MoSi$_{2}$(10$\bar{1}$1) surface reaction CH$_{3}$O* → HCHO* + H* (hexagonal crystal structure, Si-terminated slab) | harmonic transition-state theory on r2SCAN+rVV10//rev-vdW-DF2 (remark: the same calculation in rev-vdW-DF2 missed its lab check on barriers; the surface itself rearranges) | log10 of the forward rate constant in s⁻¹ (200 °C) -3.5 | log10 of the forward rate constant in s⁻¹ (300 °C) -0.7 | log10 of the forward rate constant in s⁻¹ (400 °C) 1.3 | log10 of the backward rate constant in s⁻¹ (300 °C, per site at unit coverages) -0.2
fragmentation of gaseous Sb(SiH$_{3}$)$_{2}$ into Sb(SiH$_{3}$) and SiH$_{3}$⁻ upon electron capture | ωB97M-V//ωB97X-D3(BJ) (remark: not checked against measurements) | thermochemical threshold energy at 0 K 0.95 eV
rearranged form of bare β-Si3N4(0001), recoil ejection of N from the surface, PKA: outermost N with 2 N–Si bonds to the surface, direction: outward normal, cell: 1.50 nm², temperature: 0 K | PBEsol on r2SCAN geometries (remark: not checked against measurements) | frozen-atom removal energy (to take neutral N far away with every atom frozen) 8.00 eV
gas-phase reaction Al(CH3CH(CH2)CH3)2(hfac) → Al(CH3CH(CH2)CH3)(hfac) + CH3CH(CH2)CH3, hfac: hexafluoroacetylacetonate | r2SCAN-D4//PBE0-D3(BJ) (remark: not checked against measurements) | reaction enthalpy at 298 K 211.7 kJ/mol
amorphous HfO2 with 6.7 OH per nm², after replacing 1.7 OH per nm² by Cl, reaction OH(surface) + 1/2 Cl2(g) → Cl(surface) + 1/2 O2(g) + 1/2 H2(g), 1.20 nm² cell | rev-vdW-DF2//r2SCAN+rVV10 (remark: not checked against measurements; a rebuilt layer, which a real surface needn't reach; one patch of a glass that a learned potential made) | mean reaction energy (from zero up to this coverage) 1.07 eV
Li$_{7}$Sn$_{2}$ [Cmmm], r2SCAN-relaxed structure, c < a < b | PBEsol | product ρλ of resistivity and mean free path (constant mean free path, along a) 49.3 ×10⁻¹⁶ Ω m² | product ρλ of resistivity and mean free path (constant mean free path, along b) 104 ×10⁻¹⁶ Ω m² | product ρλ of resistivity and mean free path (constant mean free path, along c) 26.6 ×10⁻¹⁶ Ω m² | product ρλ of resistivity and mean free path (constant mean free path, from the conductivity's mean over directions) 44.4 ×10⁻¹⁶ Ω m²
aqueous cleavage of the Ge-O bond of Ge(OH)3-OSiH3 (a cluster model of SiGe's oxide) by HF2⁻ with NH4⁺, 1 M pre-complexed etchant, +3 explicit H2O, associative route | ωB97M-V/SMD//B3LYP-D4 (remark: this method missed its lab check; the vibrations don't confirm a saddle) | electronic energy of the third transition state relative to the separated reactants (Ge-O breaks) -45.6 kJ/mol
polar orthorhombic (Pca21) HfO2 with Sn on 6.25% of the cation sites, (111) film at 0% biaxial strain, one quasi-random Hf30Sn2O64 cell | r2SCAN+rVV10 | effective coordination number of Sn 6.6 | mean bond length of Sn 2.117 Å | effective coordination number of Hf 6.8 | mean bond length of Hf 2.131 Å | effective coordination number of O 3.4 | mean bond length of O 2.129 Å